First-principles data

PBEsol gives a film with its surfaces parallel to the (0001) planes of Rh₂In₃ (~11 Å thick, outermost In replaced by Al) a ⟨d_NN⟩ of 2.598 Å, a thickness t measured between outermost atomic centres of 8.668 Å and a shortest interatomic distance between a substituted site and the remainder of the film of 2.439 Å. PBEsol gives a (010) film of Mn5Fe (about 11 Å thick, with V for the outermost Mn) a ⟨d_NN⟩ of 2.386 Å, a thickness t measured between outermost atomic centres of 8.814 Å and a shortest interatomic distance between a substituted site and the remainder of the film of 2.529 Å. r2SCAN gives the (001) surface of MgHf2O5 in Cmcm (10.4 Å film) a ⟨d_NN⟩ of 1.954 Å, a slab thickness d between the centres of the outermost atoms of 9.297 Å and a minimum interatomic distance of 1.831 Å. PBEsol predicts that InZnVF₆ (112̄0) in P312, trigonal (d_slab = 5.3 Å) has a ⟨d_NN⟩ of 1.919 Å, a slab thickness d between the centres of the outermost atoms of 4.793 Å and a minimum interatomic distance of 1.806 Å. r2SCAN gives IrSbAs (0 0 1) in P2₁/c, monoclinic (d_slab = 14.7 Å) a ⟨d_NN⟩ of 2.481 Å, a slab thickness d between the centres of the outermost atoms of 12.90 Å and a minimum interatomic distance of 2.364 Å. r2SCAN gives YNbN₂ (0 1 0) in Pnma, orthorhombic (d_slab = 6.5 Å) a ⟨d_NN⟩ of 2.098 Å, a slab thickness d between the centres of the outermost atoms of 4.776 Å and a minimum interatomic distance of 1.950 Å. r2SCAN gives the (11-20) surface of Hf3ZrBi2As2 in P3m1 (5.9 Å film) a ⟨d_NN⟩ of 2.641 Å, a slab thickness d between the centres of the outermost atoms of 4.720 Å and a minimum interatomic distance of 2.514 Å. HSE06 predicts that YCuSTe (1 0 0) in P2₁/c, monoclinic (d_slab = 12.4 Å) has a ⟨d_NN⟩ of 2.457 Å, a slab thickness d between the centres of the outermost atoms of 11.76 Å and a minimum interatomic distance of 2.262 Å. HSE06+D3 predicts that a sheet of VCdI4 in C2/m (1 layer) has a ⟨d_NN⟩ of 2.892 Å, a thickness t measured between outermost atomic centres of 3.361 Å, a unit-cell parameter a of 4.184 Å and a b of 7.281 Å. r2SCAN predicts that MgTaN₂ (1 0 1) in I4₁/amd, tetragonal (d_slab = 3.8 Å) has a ⟨d_NN⟩ of 2.019 Å, a slab thickness d between the centres of the outermost atoms of 3.195 Å and a minimum interatomic distance of 1.954 Å. r2SCAN gives Sc₆ZnTe₂ (101̄0) in P6̄2m, hexagonal (d_slab = 20.0 Å) a ⟨d_NN⟩ of 2.871 Å, a slab thickness d between the centres of the outermost atoms of 18.10 Å and a minimum interatomic distance of 2.710 Å. r2SCAN predicts that TaWMo₂ (1 0 0) in Immm, orthorhombic (d_slab = 11.1 Å) has a ⟨d_NN⟩ of 2.636 Å, a slab thickness d between the centres of the outermost atoms of 9.644 Å and a minimum interatomic distance of 2.453 Å. PBEsol predicts that the (100) surface of Ba2HgAsBi in Cmc21 (7.2 Å film) has a ⟨d_NN⟩ of 2.966 Å, a slab thickness d between the centres of the outermost atoms of 6.446 Å and a minimum interatomic distance of 2.546 Å. PBEsol predicts that a film with its surfaces parallel to the (112̄0) planes of BaYZn₂Ge₂ (roughly 8 angstroms thick, using the ordered phase's crystallographic axes, outermost zinc atoms replaced by mercury) has a ⟨d_NN⟩ of 2.733 Å, a thickness t measured between outermost atomic centres of 7.366 Å and a shortest interatomic distance between a substituted site and the remainder of the film of 2.656 Å. r2SCAN gives Ba₂Ca₇ (0001) in P3̄1m, trigonal (d_slab = 9.7 Å) a ⟨d_NN⟩ of 4.006 Å, a slab thickness d between the centres of the outermost atoms of 6.617 Å and a minimum interatomic distance of 3.984 Å. HSE06 gives the (100) surface of BaIn2Te4 in I422 (8.5 Å film) a ⟨d_NN⟩ of 2.910 Å, a slab thickness d between the centres of the outermost atoms of 7.532 Å and a minimum interatomic distance of 2.794 Å. r2SCAN gives SrCaInN (1 1 0) in Cmcm, orthorhombic (d_slab = 10.6 Å) a ⟨d_NN⟩ of 2.521 Å, a slab thickness d between the centres of the outermost atoms of 9.396 Å and a minimum interatomic distance of 2.253 Å. r2SCAN predicts that Hf₄CuGa (1 0 1) in P4/mcc, tetragonal (d_slab = 6.1 Å) has a ⟨d_NN⟩ of 2.699 Å, a slab thickness d between the centres of the outermost atoms of 4.491 Å and a minimum interatomic distance of 2.574 Å. r2SCAN gives L12 AgCu₃ (1 1 1) in Pm3̄m, cubic (d_slab = 8.6 Å) a ⟨d_NN⟩ of 2.569 Å, a slab thickness d between the centres of the outermost atoms of 6.671 Å and a minimum interatomic distance of 2.548 Å. r2SCAN gives the (100) surface of Ba2Au in I4/mcm (15.7 Å film) a ⟨d_NN⟩ of 3.271 Å, a slab thickness d between the centres of the outermost atoms of 15.28 Å and a minimum interatomic distance of 3.197 Å. r2SCAN gives TaNb₉ (1 1 0) in P4/mmm, tetragonal (d_slab = 6.9 Å) a ⟨d_NN⟩ of 2.796 Å, a slab thickness d between the centres of the outermost atoms of 4.610 Å and a minimum interatomic distance of 2.752 Å. PBEsol gives CsInBr₃ (101̄0) in R3̄, rhombohedral (d_slab = 7.0 Å) a ⟨d_NN⟩ of 2.847 Å, a slab thickness d between the centres of the outermost atoms of 7.507 Å and a minimum interatomic distance of 2.497 Å. r2SCAN predicts that Ta₃V₃Rh₂ (101̄0) in R32, rhombohedral (d_slab = 4.0 Å) has a ⟨d_NN⟩ of 2.452 Å, a slab thickness d between the centres of the outermost atoms of 2.826 Å and a minimum interatomic distance of 2.310 Å. r2SCAN gives the (101) surface of Fe4Rh5Zn in P4/mmm (11.6 Å film) a ⟨d_NN⟩ of 2.520 Å, a slab thickness d between the centres of the outermost atoms of 10.90 Å and a minimum interatomic distance of 2.426 Å.